Simulation summary

| Formula | Symmetry | Case | Functional | Remark | Result |
|---|---|---|---|---|---|
| rutile TiO₂ | P4₂/mnm | Fe incorporated on the Ti sublattice, net magnetization 4 μB (q = +2), 3 μB (q = +1) | HSE | one charge is never the lowest (negative U); the spin is unsure; depends on the cell's size; the host also self-traps holes; such energies were too low in their lab check | vertical photoionisation energy for hole release from charge state +2 1.37 eV |
| 4H-SiC | P63mc | interstitial H next to interstitial O, net spin 1 μB at charge 0 and 0 μB at charge -1, in a metastable form at charge -1 | r²SCAN | one charge is never the lowest (negative U); one charge would lose its carrier to a band; such energies were too low in their lab check | vertical photoionization energy for electron emission from charge state -1 0.54 eV; E_em^vert (h⁺ capture, initial q = -1) 2.07 eV |
| bixbyite In2O3 | Ia-3 | vacancy of In next to interstitial F, on the In site with 6 O neighbours at a mean 2.19 Å, net spin 2 μB at charge 0 and 1 μB at charge -1 | HISS | the same atoms are lower as another defect; one charge is never the lowest (negative U); such values missed their lab check | vertical photoionization energy for electron emission from charge state -1 2.75 eV |
| monoclinic HfO2 | P21/c | Zr on Hf's site next to Zr on Hf's site, net spin 0 μB at charge 0 and 1 μB at charge -1 | r²SCAN | one charge would lose its carrier to a band; such energies were too low in their lab check | vertical photoionization energy for electron emission from charge state -1 0.74 eV |
| wurtzite BeO | P6₃mc | F incorporated on the O sublattice, total spin moment of 1 μB in the -2 charge state and 0 μB in the -3 charge state, with a metastable structure in the -3 charge state | DD-r2SCAN | one charge is never the lowest (negative U); such values missed their lab check | vertical photoionization energy for electron emission from charge state -3 3.24 eV; E_em^vert (h⁺ capture, initial q = -3) 8.47 eV |
| diamond-cubic Ge | - | complex of substitutional As and substitutional C, net magnetization 1 μB (q = 0), 0 μB (q = -1) | HISS | the pair isn't bound at some charges; such values missed their lab check | vertical photoionization energy for electron emission from charge state -1 0.36 eV; E_em^vert (h⁺ capture, initial q = -1) 0.70 eV; vertical photoionisation energy for hole release from charge state 0 1.02 eV |
| rock-salt MgO | - | Fe incorporated on the Mg sublattice, net magnetization 4 μB (q = 0), 3 μB (q = -1) | HSE | such energies were too low in their lab check | vertical photoionization energy for electron emission from charge state -1 1.78 eV; E_em^vert (h⁺ capture, initial q = -1) 4.76 eV |
| baddeleyite (ZrO₂) | - | Pd incorporated on the Zr sublattice, net magnetization 1 μB (q = -3), 0 μB (q = -4) | DD-r2SCAN | it has rearranged away from the named sites; a lower electronic state was found; such values missed their lab check | vertical photoionization energy for electron emission from charge state -4 2.85 eV |
| alpha-Al₂O₃ | R3̄c | Ta incorporated on the Al sublattice, total spin moment of 1 μB in the -3 charge state and 0 μB in the -4 charge state, with a metastable structure in the -3 charge state | HSE | one charge is never the lowest (negative U); an unsure charge correction; such energies were too low in their lab check | vertical photoionization energy for electron emission from charge state -4 2.28 eV; E_em^vert (h⁺ capture, initial q = -4) 5.83 eV |
| wurtzite GaN | - | complex of Li incorporated on the Ga sublattice and Mg incorporated on the Ga sublattice, total spin moment of 1 μB in the 0 charge state and 2 μB in the -1 charge state, with a metastable structure in the -1 charge state | HISS | a lower electronic state was found; such values missed their lab check | vertical photoionization energy for electron emission from charge state -1 1.96 eV; E_em^vert (h⁺ capture, initial q = -1) 2.10 eV |
| α-quartz SiO₂ | P3₂21 | complex of C incorporated on the Si sublattice and a vacancy on the O sublattice, total spin moment of 0 μB in the -2 charge state and 1 μB in the -3 charge state, with a metastable structure in the -2 charge state | HISS | it has rearranged away from the named sites; an unsure charge correction; such values missed their lab check | vertical photoionization energy for electron emission from charge state -3 3.42 eV; E_em^vert (h⁺ capture, initial q = -3) 5.55 eV |
| cubic Y2O3 | Ia-3 | Ni on Y's site, on the Y site with 6 O neighbours at a mean 2.28 Å, net spin 1 μB at charge +2 and 0 μB at charge +1, in a metastable form at charge +2 | HISS | the same atoms are lower as another defect; the host also self-traps holes; such values missed their lab check | vertical photoionisation energy for hole release from charge state +2 1.97 eV |
| wurtzite AlN | P63mc | Zn on Al's site next to a vacancy of N, net spin 0 μB at charge 0 and 1 μB at charge -1 | HSE | such energies were too low in their lab check | vertical photoionization energy for electron emission from charge state -1 1.60 eV; E_em^vert (h⁺ capture, initial q = -1) 3.99 eV |
| alpha-quartz GeO2 | P3121 | vacancy of Ge, net spin 0 μB at charge 0 and 1 μB at charge -1, in a metastable form at charge -1 | HSE | one charge is never the lowest (negative U); such energies were too low in their lab check | vertical photoionization energy for electron emission from charge state -1 2.34 eV; E_em^vert (h⁺ capture, initial q = -1) 3.24 eV |
| monoclinic InGaZnO₄ | P2/m | complex of N incorporated on the O sublattice and antisite Zn on the Ga sublattice, ordered-cation cell, O site, neighbours 2 Ga + 2 Zn, d_avg = 1.99 Å, M = 2 μB (q = +2), M = 1 μB (q = +1), metastable at q = +1 | HISS | one charge is never the lowest (negative U); such values missed their lab check | vertical photoionization energy for electron emission from charge state +1 3.10 eV; E_em^vert (h⁺ capture, initial q = +1) 0.94 eV; vertical photoionisation energy for hole release from charge state +2 4.04 eV |
| cubic GaAs | - | complex of B incorporated on the Ga sublattice and a vacancy on the As sublattice, total spin moment of 1 μB in the 0 charge state and 0 μB in the -1 charge state, with a metastable structure in the 0 charge state | HISS | the same atoms are lower as another defect; a lower electronic state was found; the pair isn't bound at some charges; such values missed their lab check | vertical photoionization energy for electron emission from charge state -1 1.10 eV; E_em^vert (h⁺ capture, initial q = -1) 0.61 eV |